Simulation summary

crystal; case; functional; remark; ¹⁷O QCC (C_Q) [MHz]
non-crystalline InGaZnO4; O atom (bonded to 1 In and 3 Zn at 1.96 to 2.17 Å), undefected host, quenched structure no. 6; HSE06 on r²SCAN geometries; "such values missed their lab check; a learned potential made the glass"; -1.37